Simulation summary

cubic tungsten(VI) oxide, neutral O monovacancy, periodic cell with 32 atoms; GGA-PBEsol; mean outward shift of the defect site's first shell of neighbours: 0.101 Å; largest shift of a host atom: 0.101 Å
trigonal HfNbCrN₃ (space group No. 156), neutral N monovacancy (next to 3 Cr), periodic cell with 24 atoms; GGA-PBE (remark: doubtful: the cells may differ in a second way, such as a distortion that only some of them made, so their differences needn't come from the stated change); mean outward shift of the defect site's first shell of neighbours: 0.143 Å; largest shift of a host atom: 0.300 Å
monoclinic TaSi₃C₄ (space group No. 8), neutral Si monovacancy (site 1 of 3), periodic cell with 24 atoms; r²SCAN; mean outward shift of the defect site's first shell of neighbours: 0.147 Å; largest shift of a host atom: 0.204 Å
Mg2AuCu3 (space group R-3m), neutral Cu vacancy, under -0.75% of biaxial strain in the (0001) plane ({111} on the underlying cubic axes), 24-atom cell; GGA-PBE; mean outward shift of the defect site's first shell of neighbours: -0.017 Å; largest shift of a host atom: 0.086 Å